formula	system	functional	remark	electron work function [eV]
ReMoS₄	2D sheet	r²SCAN	-	4.64
Nb2S3Se	sheet	GGA-PBE	doubtful	6.05
CrSbS₃ (chromium antimony trisulfide)	2D sheet, +1.2% equibiaxial in-plane strain	DFT-LDA	doubtful	5.22
MgGeSe3	sheet	PBEsol+D3(BJ)	doubtful	6.60
Hf₃Se₅Te	2D sheet, -2.4% equibiaxial in-plane strain	GGA-PBE	-	4.93
VMoO₅ (vanadyl molybdate)	2D sheet, uniaxially strained in-plane by +2%, normal to a shortest lattice vector	GGA-PBEsol	-	5.42
Sn₂ZrHfSe₈	2D sheet, +3% equibiaxial in-plane strain	revPBE	-	5.78
VSe₂ (vanadium diselenide)	2D sheet	r²SCAN+rVV10	-	5.38
Ga₂SeTe₂	2D sheet	revPBE	-	5.10
AlNbSe2Te2	sheet	optB88-vdW	-	5.11
VOBr (vanadium(III) oxybromide)	2D sheet	GGA-PBEsol	-	4.93
CuTe (copper monotelluride)	2D sheet	r²SCAN+rVV10	-	4.51
HfTe₂ (hafnium ditelluride)	2D sheet	GGA-PBE	-	4.75
SnTiSe₄	2D sheet	r²SCAN+SOC	-	5.92
VWSe₂Te₂	2D sheet, uniaxially strained by +6% along a shortest lattice vector, transverse dimensions unchanged	r²SCAN+rVV10	doubtful	4.97
SnNbSe₄	2D sheet	GGA-PBEsol	doubtful	5.36
SnSeTe	sheet	GGA-PBE	doubtful	5.34
CrAsSe₄	2D sheet	DFT-LDA	-	5.65
LiGaSSe	sheet	DFT-LDA	doubtful	6.06
VHfS₂Se₂	2D sheet	GGA-PBEsol	-	5.47
HfTe5	sheet	GGA-PBEsol	-	4.45
Ni₂PClBr₂	2D sheet, uniaxially strained in-plane by +1.5%, normal to a shortest lattice vector	GGA-PBEsol	doubtful	5.56
ReMoSe₄	2D sheet	PW91	-	4.35
CoCl₂ (cobalt chloride)	2D sheet	GGA-PBEsol	-	6.03